A free-standing 2D crystal of VOClBr (Imm2, #44) (2-layer slab) was studied in PBE+D3(BJ) (remark: doubtful), where its work function equals 5.87 eV.
Within DFT-PBEsol, NiAs-type PtBi (10-10) (P63/mmc, #194) (t_film = 3.8 Å) is found to have a work function of 4.72 eV.
Within DFT-PBEsol, a substitutional B atom in a sheet of C (1 out of 32) is found to have a work function of 5.22 eV.
Within DFT-PBEsol, W3Mo2 (100) (C2/m, #12) (t_film = 19.5 Å) is found to have a work function of 4.41 eV.